Computed values

DFT-r2SCAN run on RhCu11 [C2/m, No. 12] finished: compression modulus = 171 GPa
DFT-r2SCAN run on Y2Rh6B [Fm-3m] finished: compression modulus = 189 GPa